Calculated properties

1. a free-standing (111) film of 6 cation layers cut from polar orthorhombic (Pca21) HfO2, polar axis c, with 1 × (OH⁻ added on the positive face and H⁺ added on the negative face), doped with 2 Y for Hf and 1 O vacancy per 45 Å² cell, dopants in the outermost cation layer at the polarization's positive face: PBEsol on r2SCAN+rVV10 geometries (remark: the same calculation in r2SCAN+rVV10 missed its lab check; includes a lasting rearrangement of the host) segregation energy from the film's middle (negative if favorable) -1.158 eV per Y